Formula	Space group	Case	Functional	Result
ordered Sn<sub>0.5</sub>Ge<sub>0.125</sub>Si<sub>0.375</sub>	Amm2, no. 38	phosphorus atom occupying a germanium lattice site, substituted fraction x = 1/4	r2SCAN+rVV10	substitution energy 0.27 eV
ordered Al<sub>0.75</sub>Ga<sub>0.25</sub>Sb<sub>0.75</sub>As<sub>0.25</sub>	R3m, no. 160	-	r2SCAN meta-GGA	bulk modulus 59 GPa